At the r²SCAN+rVV10 level, a disordered solid solution of NbSeS (P63/mmc) shows a mixing energy per atom (ΔE_mix) of 2.3 meV/atom, an Ω (regular solution model) of 0.014 eV per shared site, a total spin moment per atom of 0.26 Bohr magnetons per atom, a density of 5.36 g/cm3 and a (V − V_Vegard)/V_Vegard of 0.6 %.
According to r²SCAN+rVV10, a disordered solid solution of WSe0.5S1.5 (P63/mmc) has a mixing energy per atom (ΔE_mix) of 1.9 meV/atom, an Ω (regular solution model) of 0.015 eV per shared site, a density of 7.98 g/cm3 and a (V − V_Vegard)/V_Vegard of 0.5 %.
At the r²SCAN+U level, a random alloy of LuV0.625Ni0.375O3 (Pnma) shows a mixing energy per atom (ΔE_mix) of -77.5 meV/atom, an Ω (regular solution model) of -1.653 eV per shared site, a total spin moment per atom of 0.33 Bohr magnetons per atom, a density of 8.53 g/cm3 and a (V − V_Vegard)/V_Vegard of 0.8 %.
According to r2SCAN, a random alloy of Ti0.25Sn0.75S2 (Fd-3m) has a mixing energy per atom (ΔE_mix) of 34.1 meV/atom, an Ω (regular solution model) of 0.545 eV per shared site, a density of 4.00 g/cm3 and a (V − V_Vegard)/V_Vegard of 0.9 %.
According to r2SCAN, a disordered solid solution of NbCr0.75Ni0.25P (Pnma) has a mixing energy per atom (ΔE_mix) of 12.5 meV/atom, an Ω (regular solution model) of 0.200 eV per shared site, a total spin moment per atom of 0.38 Bohr magnetons per atom, a density of 7.34 g/cm3 and a (V − V_Vegard)/V_Vegard of -0.4 %.
At the r2SCAN level, a disordered solid solution of Sc0.5Ti0.5B2 (P6/mmm) shows a mixing energy per atom (ΔE_mix) of 18.4 meV/atom, an Ω (regular solution model) of 0.221 eV per shared site, a density of 4.07 g/cm3 and a (V − V_Vegard)/V_Vegard of -0.2 %.
At the r²SCAN+rVV10 level, a disordered solid solution of Cr0.083Bi1.917Te3 (R-3m) shows a mixing energy per atom (ΔE_mix) of 3.5 meV/atom, an Ω (regular solution model) of 0.222 eV per shared site, a total spin moment per atom of 0.05 Bohr magnetons per atom, a density of 7.54 g/cm3 and a (V − V_Vegard)/V_Vegard of 0.3 %.
According to r2SCAN, a random alloy of Zr0.25Hf0.75O2 (P21/c) has a mixing energy per atom (ΔE_mix) of 0.4 meV/atom, an Ω (regular solution model) of 0.007 eV per shared site, a density of 9.00 g/cm3 and a (V − V_Vegard)/V_Vegard of 0.0 %.